SrAg2PbCl6 in R-3 (at 3 GPa) was studied in GW (G₀W₀@PBE), where its computed Eg equals 4.65 eV. Within MACE-MPA-0 (machine-learned potential), LaN2 in I4/mmm is found to have a frequency of the lowest Γ-point optical mode (negative values denote imaginary frequencies) of 163.7 cm⁻¹. AlSiP in R3m was studied in DFT (PBEsol), where its average volume per atom equals 20.4 A^3/atom. Within DFT (PBEsol), AgTaWMo in Pmmm is found to have a computed Eg of 0.00 eV.